The (0001) surface plane of Ag5 Al2 [R-3m] (film thickness 15.8 Å) was studied in r2SCAN, where its surface energy per unit area equals 0.9 J/m2.

Within optPBE-vdW, the (100) surface plane of Ni6 Pd1 Pt2 [P42/mnm] (film thickness 15.3 Å) (remark: doubtful: it includes the strain energy of another functional's geometry) is found to have a surface energy per unit area of 2.2 J/m2.